DFT results

CoRh2Pt in I-4m2, cell parameters taken from RuRh2Pt by r2SCAN -> DOS near EF (about ±0.2 eV) 1.137 states/eV per atom, average Fermi velocity 3.127 10⁵ m/s, spin polarization P close to the Fermi level -0.79 %, maximum local spin moment 2.269 μ_B
PdPtGe in F-43m by SCAN -> DOS near EF (about ±0.2 eV) 0.460 states/eV per atom, average Fermi velocity 6.320 10⁵ m/s